Compound & Space group & Functional & Median optical transition energy [eV] \\
\hline
tetragonal Pb$_2$SeTe & I4$_1$/amd & v2-sregTM & 2.393 \\
tetragonal cadmium selenide (CdSe) & P4$_2$/mnm & hybrid DFT (HSE06) & 5.998 \\